optB88-vdW+U run on CrBr2Cl [P1] finished: highest spin moment of any atom = 3.183 μB
r2SCAN run on HfReSi [P-62m] finished: average DOS within approximately ±0.2 eV of the Fermi level = 0.244 states/eV per atom
PBEsol run on ZrAuCuIn [F-43m] (remark: without LO-TO splitting) finished: highest-frequency Γ mode without LO–TO splitting = 158 1/cm
r2SCAN run on Zn2AlBiO6 [R3], biaxial ε∥ = -3%, (11-20) plane (remark: doubtful: the result may have an error that comes from the set-up or the analysis) finished: longest center-to-vertex distance in the Zn coordination polyhedron = 2.286 Å
rev-vdW-DF2 run on rubidium dibromoiodide (RbIBr2) [P63/mmc] finished: cell volume per atom = 53.5 Å^3/atom
PBEsol run on Cu2CdSnS2Se2 [C2], biaxial ε∥ = +1.5%, (001) plane finished: lowest ω_opt(Γ) (< 0 if imaginary) = 52.89 1/cm
CHGNet 0.3.0 (machine-learned potential) run on Ag6AsPS8 [Pm], -1.6% uniaxial strain along [100] finished: cell volume per atom = 22.9 Å^3/atom
HSE06 run on Zr2ZnGa5 [Cmmm] finished: E_form = -0.45 eV/atom
r2SCAN+D3(BJ)-ATM run on Sn2SiS3Se3 [P3m1] finished: CBM effective mass = 0.49 m₀
optB86b-vdW run on Ba2Sr2InGa3Al4 [I4mm] finished: average DOS within approximately ±0.4 eV of the Fermi level = 0.378 states/eV per atom
PET-OMat-S (machine-learned potential) run on Cd2HgZnS4 [R3m] finished: E_form = -0.53 eV/atom
LDA run on HfAu2 [I4/mmm] finished: cell volume per atom = 17.5 Å^3/atom
r2SCAN+rVV10 run on ordered PtS0.5Se1.5 [P-3m1] finished: lowest ω_opt(Γ) (< 0 if imaginary) = 93.77 1/cm
B3LYP run on Na3F2Cl [P-3m1] finished: calculated E_gap = 5.54 eV
optB86b-vdW run on HfTa2Nb3N6 [P-6m2] finished: average DOS within approximately ±0.4 eV of the Fermi level = 0.233 states/eV per atom
rVV10 run on In3Te4 [R-3m], biaxial ε∥ = -1%, (0001) plane finished: out-of-plane strain normal to (0001) = 1.250 %
r2SCAN run on AgZr2Al [P4/mmm], fixed MgZr2Al cell finished: average DOS within approximately ±0.2 eV of the Fermi level = 0.932 states/eV per atom, mean magnitude of the group velocity on the Fermi surface = 3.842 10⁵ m/s
PBEsol run on Pb3CdTe4 [Pmmm] finished: polycrystalline shear modulus in the Voigt-Reuss-Hill approximation = 23.32 GPa, Young's modulus (Voigt–Reuss–Hill average) = 59.91 GPa, max. Γ phonon freq. (computed cell) = 114.2 1/cm, Poisson's ratio (Voigt–Reuss–Hill average) = 0.284, polycrystalline longitudinal elastic wave velocity vl = 3.087 km s⁻¹, speed of sound (shear waves, polycrystal) = 1.695 km s⁻¹
r2SCAN run on Rb2Ga2Br5Cl [P1] finished: mh* (harmonic average over directions) = 2.005 m₀, max. Γ phonon freq. (computed cell) = 334.4 1/cm, enthalpy of mixing ΔH_mix from the C2/m end members RbGaCl3 and RbGaBr3 = 0.276 meV per atom
HSE06 run on Zr4RhGa [I422] finished: average DOS within approximately ±0.2 eV of the Fermi level = 0.592 states/eV per atom
r2SCAN run on YZr2NbO8 [I-4], fixed LaZr2NbO8 cell finished: calculated minimum direct energy gap = 3.986 eV
PBEsol run on PtPdCd [C2/m], fixed PtPdIn cell (remark: without LO-TO splitting) finished: highest-frequency Γ mode without LO–TO splitting = 187 1/cm
r2SCAN run on ordered In0.25Al0.75P0.5Sb0.5 [R3m], biaxial ε∥ = +1%, (0001) plane finished: cell volume per atom = 26.5 Å^3/atom
optPBE-vdW run on TiCoNiZn [F222] (remark: doubtful: the average over energy may be far from the value at the Fermi level itself, and can even change the other way) finished: average DOS within approximately ±0.4 eV of the Fermi level = 0.610 states/eV per atom